First-principles data

r2SCAN+rVV10 predicts that Y single atom on free-standing 1H-phase MoS2 monolayer with one Re dopant occupying one Mo site (where it lands) (remark: this method missed its lab check) has a vertical distance from the sheet midplane of 2.78 Å.